Simulation summary

r2SCAN run on Zn₂MnPN₄ in No. 121 finished: separation of the two highest valence bands in the VBM spin channel = 0.11 eV
r2SCAN run on ScPtSn in No. 189 finished: volume-normalized absorption cross section of a small nanosphere in water (400–700 nm) = 11 μm²/μm³, volume-normalized absorption cross section of a small nanosphere in water (700–1350 nm) = 3.8 μm²/μm³
r²SCAN shifted to the HSE06 gap run on Cs₂(H₃PO₄)(SeO₄) in No. 14 finished: 589 nm refractive index for polarization 29° off the c-axis = 1.55, refractive index at 589 nm for light polarized at 28° to a = 1.57, refractive index along the b axis at 589 nm = 1.58
r²SCAN+rVV10 run on RbK₂Bi in No. 225 finished: electron effective mass = 0.12 m_0